DFT results

Ga substituting for Si in WMn2Si (P4/mmm) (1 in 8) was studied in r2SCAN+rVV10, where its substitution energy E_sub equals 0.9 eV.
Chlorine at the selenium position in SrGa2Se2Te2 (Cccm) (sublattice concentration 1/8) was studied in r²SCAN, where its substitution energy E_sub equals 0.2 eV.
Within PBEsol, Nb substituting for Zr in Y3Zr2N4 (P-3m1) (1 in 8) is found to have a substitution energy E_sub of 1.5 eV.
Within vdW-DF-C09, nitrogen at the selenium position in shandite-type Ni3In2Se2 (sublattice concentration 1/8) (remark: doubtful: it includes the strain energy of another functional's geometry) is found to have a substitution energy E_sub of 0.8 eV.
Arsenic at the phosphorus position in SrIn2P2 (R-3m) (sublattice concentration 1/14) was studied in r2SCAN+D3(BJ)-ATM, where its substitution energy E_sub equals 0.0 eV.
Within SG4, ruthenium at the rhodium position in Rh2CuSi (Fm-3m) (sublattice concentration 1/16) (remark: doubtful: it includes the strain energy of another functional's geometry) is found to have a substitution energy E_sub of 0.7 eV.
Within r²SCAN, indium at the gallium position (2-fold site) in SrNi2Ga9 (P6/mmm) (sublattice concentration 1/18) (remark: doubtful: the cell's symmetry or starting geometry may have kept it from a lower structure) is found to have a substitution energy E_sub of 0.6 eV.
Within MS0, chlorine at the iodine position in AuI (Fddd) (sublattice concentration 1/16) (remark: doubtful: it includes the strain energy of another functional's geometry) is found to have a substitution energy E_sub of 0.0 eV.